DFT results

O8 Pb4 Si1 Sn2 (I-4m2, No. 119); DFT (PBEsol) (remark: doubtful: the cell and its end members may not have kept one structure); enthalpy of mixing ΔH_mix from the F-43m end members Sn6SiO8 and Pb6SiO8: -10.97 meV atom⁻¹